- rhombohedral NaLiNb$_2$Se$_6$ (space group R32), at 1.5 GPa: GGA-PBE a-axis lattice constant 6.891 Å, unit cell dimension c 16.83 Å, density 4.964 g/cc, average nearest-neighbor distance 2.560 Å, shortest center-to-vertex distance in the Se coordination polyhedron 2.528 Å, distance from selenium to the furthest atom in its first coordination sphere 2.787 Å
- monoclinic Ga$_5$N$_2$As$_3$ (space group C2), -1% biaxial strain in the (100) plane: GGA-PBEsol a-axis lattice constant 11.38 Å, b-axis lattice constant 5.128 Å, unit cell dimension c 8.043 Å, density 5.849 g/cc, average nearest-neighbor distance 2.110 Å, shortest center-to-vertex distance in the N coordination polyhedron 1.967 Å
- monoclinic ordered Sc$_{0.5}$In$_{0.5}$N (space group C2/m): GGA-PBEsol a-axis lattice constant 14.11 Å, b-axis lattice constant 3.248 Å, unit cell dimension c 6.407 Å, density 6.558 g/cc, average nearest-neighbor distance 2.247 Å, lattice angle β of the conventional cell 103.6 °
- NdCo4P12 (space group Im-3): GGA-PBE a-axis lattice constant 7.816 Å
- triclinic AgV$_3$Co$_2$O$_8$ (space group P$\bar{1}$): PBE+U a-axis lattice constant 6.015 Å, b-axis lattice constant 6.053 Å, unit cell dimension c 6.057 Å
- tetragonal CaCo$_4$Ga$_8$ (space group I4/mmm): GGA-PBE a-axis lattice constant 8.538 Å, unit cell dimension c 5.202 Å
- orthorhombic La$_2$Ag$_3$Pd$_3$Al$_4$ (space group Amm2): GGA-PBE a-axis lattice constant 8.918 Å, b-axis lattice constant 5.424 Å, unit cell dimension c 9.726 Å, density 7.261 g/cc, average nearest-neighbor distance 2.738 Å, shortest center-to-vertex distance in the La coordination polyhedron 3.031 Å
- rhombohedral InGa$_2$AlO$_6$ (space group R3), +3% biaxial strain in the (0001) plane: GGA-PBE a-axis lattice constant 5.297 Å, unit cell dimension c 13.38 Å, density 5.780 g/cc, average nearest-neighbor distance 1.986 Å, shortest center-to-vertex distance in the Ga coordination polyhedron 1.981 Å, distance from gallium to the furthest atom in its first coordination sphere 2.172 Å
- YSc5In2N8 (space group R3m): r²SCAN a-axis lattice constant 3.258 Å, unit cell dimension c 63.12 Å, density 5.627 g/cc, average nearest-neighbor distance 2.279 Å, shortest center-to-vertex distance in the Y coordination polyhedron 2.350 Å, distance from yttrium to the furthest atom in its first coordination sphere 2.374 Å
- monoclinic TaW$_2$MoP$_4$ (space group Cm), +0.8% biaxial strain in the (001) plane: GGA-PBEsol a-axis lattice constant 14.16 Å, b-axis lattice constant 3.247 Å, unit cell dimension c 5.580 Å, density 10.87 g/cc, average nearest-neighbor distance 2.453 Å, shortest center-to-vertex distance in the W coordination polyhedron 2.435 Å
- trigonal Cu$_2$InAlO$_4$ (space group P$\bar{3}$m1): GGA-PBEsol a-axis lattice constant 3.068 Å, unit cell dimension c 11.51 Å, density 5.890 g/cc, average nearest-neighbor distance 1.889 Å, shortest center-to-vertex distance in the Al coordination polyhedron 1.988 Å, distance from aluminum to the furthest atom in its first coordination sphere 1.988 Å
- trigonal NbSn$_2$S$_6$ (space group P$\bar{3}$m1), at 3 GPa: r²SCAN+rVV10 a-axis lattice constant 3.536 Å, unit cell dimension c 16.89 Å, density 4.745 g/cc, average nearest-neighbor distance 2.521 Å
- monoclinic Hf$_2$ZrTiO$_8$ (space group Cm): GGA-PBE a-axis lattice constant 11.92 Å, b-axis lattice constant 3.548 Å, unit cell dimension c 6.171 Å, density 8.064 g/cc, average nearest-neighbor distance 2.088 Å, lattice angle β of the conventional cell 99.95 °
- orthorhombic V$_2$WMoS$_8$ (space group Pmm2), +0.8% biaxial strain in the (010) plane: PBE+D3(BJ) a-axis lattice constant 3.170 Å, b-axis lattice constant 11.75 Å, unit cell dimension c 5.502 Å, density 5.171 g/cc, average nearest-neighbor distance 2.359 Å, shortest center-to-vertex distance in the V coordination polyhedron 2.344 Å
- rhombohedral Ca$_2$Si$_3$C (space group R32): GGA-PBE a-axis lattice constant 8.358 Å, unit cell dimension c 10.67 Å, density 2.723 g/cc, average nearest-neighbor distance 2.306 Å, shortest center-to-vertex distance in the Si coordination polyhedron 1.968 Å, distance from silicon to the furthest atom in its first coordination sphere 1.968 Å
- rhombohedral Cd$_4$MnS$_5$ (space group R3m): LDA a-axis lattice constant 4.038 Å, unit cell dimension c 49.22 Å, density 4.766 g/cc, average nearest-neighbor distance 2.449 Å, shortest center-to-vertex distance in the S coordination polyhedron 2.331 Å, distance from sulfur to the furthest atom in its first coordination sphere 2.500 Å
- Lu4CoSn8 (space group Pmm2), +1% biaxial strain in the (001) plane: r²SCAN a-axis lattice constant 4.383 Å, b-axis lattice constant 4.397 Å, unit cell dimension c 16.28 Å, density 9.040 g/cc, average nearest-neighbor distance 2.895 Å, shortest center-to-vertex distance in the Sn coordination polyhedron 2.415 Å
- tetragonal PbTiO$_2$Te (space group I4mm), at 10 GPa: GGA-PBEsol a-axis lattice constant 3.563 Å, unit cell dimension c 12.35 Å, density 8.787 g/cc, average nearest-neighbor distance 2.258 Å, shortest center-to-vertex distance in the Ti coordination polyhedron 1.956 Å, distance from titanium to the furthest atom in its first coordination sphere 1.956 Å
- orthorhombic HfZr$_2$N$_3$ (space group Cmcm): GGA-PBEsol a-axis lattice constant 4.534 Å, b-axis lattice constant 13.60 Å, unit cell dimension c 4.535 Å, density 9.574 g/cc, average nearest-neighbor distance 2.246 Å
- tetragonal Sr$_2$ZrTiO$_6$ (space group I4/m): GGA-PBEsol a-axis lattice constant 5.619 Å, unit cell dimension c 8.084 Å, density 5.340 g/cc, average nearest-neighbor distance 2.099 Å
- tetragonal CrAu$_4$ (space group I4/m), no spin: GGA-PBE a-axis lattice constant 6.443 Å, unit cell dimension c 4.030 Å, density 16.67 g/cc, average nearest-neighbor distance 2.811 Å
- monoclinic SrNiSe$_2$O$_6$ (space group C2/c): PBE+U a-axis lattice constant 7.929 Å, b-axis lattice constant 5.272 Å, unit cell dimension c 15.19 Å, lattice angle β of the conventional cell 93.30 °
- trigonal In$_2$AlAs$_2$Sb (space group P3m1): r²SCAN a-axis lattice constant 4.318 Å, unit cell dimension c 10.67 Å, density 5.092 g/cc, average nearest-neighbor distance 2.622 Å
- orthorhombic MnFePd$_3$Ni$_3$ (space group Pmmm): r²SCAN a-axis lattice constant 3.685 Å, b-axis lattice constant 3.737 Å, unit cell dimension c 7.490 Å, density 9.759 g/cc, average nearest-neighbor distance 2.559 Å, shortest center-to-vertex distance in the Mn coordination polyhedron 2.624 Å
- trigonal InGaAlN$_3$ (space group P3m1): GGA-PBEsol a-axis lattice constant 3.261 Å, unit cell dimension c 8.066 Å, density 5.670 g/cc, average nearest-neighbor distance 1.941 Å
- Ga5AlN3Sb3 (space group Pm), +1% biaxial strain in the (010) plane: GGA-PBE a-axis lattice constant 7.918 Å, b-axis lattice constant 3.256 Å, unit cell dimension c 10.92 Å, density 4.657 g/cc, average nearest-neighbor distance 2.181 Å, shortest center-to-vertex distance in the Al coordination polyhedron 1.844 Å
- monoclinic ordered TiGe$_{0.5}$Si$_{1.5}$ (space group C2): GGA-PBEsol a-axis lattice constant 4.821 Å, b-axis lattice constant 8.270 Å, unit cell dimension c 4.911 Å, density 4.918 g/cc, average nearest-neighbor distance 2.546 Å, lattice angle β of the conventional cell 119.4 °
- trigonal MoReS$_3$Se (space group P3m1), -1.5% uniaxial strain along [1-100]: PBE+D3(BJ) a-axis lattice constant 3.103 Å, unit cell dimension c 12.40 Å, density 7.280 g/cc, average nearest-neighbor distance 2.409 Å, shortest center-to-vertex distance in the Re coordination polyhedron 2.356 Å, distance from rhenium to the furthest atom in its first coordination sphere 2.589 Å
- trigonal TaMoS$_3$Se (space group P3m1), +1.6% biaxial strain in the (0001) plane: rev-vdW-DF2 a-axis lattice constant 3.331 Å, unit cell dimension c 12.32 Å, density 6.340 g/cc, average nearest-neighbor distance 2.477 Å, shortest center-to-vertex distance in the Ta coordination polyhedron 2.478 Å, distance from tantalum to the furthest atom in its first coordination sphere 2.480 Å
- rhombohedral Mg$_2$TiGeO$_6$ (space group R3), +1.5% biaxial strain in the (0001) plane: GGA-PBEsol a-axis lattice constant 5.092 Å, unit cell dimension c 13.63 Å, density 4.316 g/cc, average nearest-neighbor distance 1.917 Å, shortest center-to-vertex distance in the Ge coordination polyhedron 1.866 Å, distance from germanium to the furthest atom in its first coordination sphere 2.002 Å
- monoclinic CoBiTe (space group P2/m), +1.2% uniaxial strain along [100]: GGA-PBE a-axis lattice constant 5.590 Å, b-axis lattice constant 3.832 Å, unit cell dimension c 6.408 Å, density 9.591 g/cc, average nearest-neighbor distance 2.588 Å, shortest center-to-vertex distance in the Bi coordination polyhedron 2.661 Å
- W3Mo5N8 (space group P-6m2): r²SCAN a-axis lattice constant 2.848 Å, unit cell dimension c 22.98 Å, density 11.77 g/cc, average nearest-neighbor distance 2.159 Å, shortest center-to-vertex distance in the Mo coordination polyhedron 2.136 Å, distance from molybdenum to the furthest atom in its first coordination sphere 2.217 Å